Formula & System & Theory & Remark & C_Q (e²qQ/h) of ¹⁷O [MHz] \\
\hline
a-InGaZnO$_4$ model prepared by cooling at 270 K/ps & O atom (bonded to 2 In and 2 Ga at 1.85 to 2.49 Å), undefected host, quenched structure no. 5 & LAK on r²SCAN geometries & such values missed their lab check; a learned potential made the glass & 3.02 \\